First-principles data

Within HSE, interstitial O in cubic Y2O3 [Ia-3] (charge -1, spin 1/2, about C1 symmetry, nucleus: Y with 6 O at 2.24 to 2.30 Å, 4.21 Å from the atom with the most spin) (remark: this charge is never the stable one; the isotropic part lacks core polarization) is found to have a smallest-magnitude principal value of the ⁸⁹Y hyperfine tensor of -1.98 MHz, an intermediate-magnitude principal component of A(⁸⁹Y) of -2.01 MHz and a largest-magnitude principal value of the ⁸⁹Y hyperfine tensor of -6.01 MHz.